When a ZrSi/Si(110) Schottky contact, with interfacial As is calculated with r2SCAN with HSE06 band edges (remark: this method failed its lab check), the n-type barrier height is 0.25 eV and the p-type barrier height is 0.87 eV.